Simulation summary

| compound | symmetry | system | method | mass-weighted lattice relaxation ΔQ between the +1 and 0 charge states [amu^½ Å] | maximum ionic displacement between the +1 and 0 charge states [Å] |
|---|---|---|---|---|---|
| monoclinic ZnGaInO<sub>4</sub> | P2/m | Rh on the Ga site, with its cations ordered, net spin 1 μB at charge +1 and 2 μB at charge 0 | r²SCAN | 2.71 | 0.25 |